First-principles data

transition-state theory on rev-vdW-DF2//r2SCAN+rVV10 (no better than guessing on published processes) predicts that the initial uptake of tetrakis(dimethylamido)titanium with no inhibitor on bare Ru(0001) vs. a-HfO2 (6.7 OH/nm²) (precursor at 10 Pa) (remark: this method missed its lab check on sticking probabilities; first steps on ideal surfaces, not a film's selectivity; one patch of a glass that a learned potential made; this approach missed its lab check on selectivity; uptake on Ru(0001) may be too high) has a log10(R_Ru(0001)/R_HfO2) for uptake at 150 °C of 0.0, a log10(R_Ru(0001)/R_HfO2) for uptake at 250 °C of 0.0 and a log10(R_Ru(0001)/R_HfO2) for uptake at 350 °C of 0.2.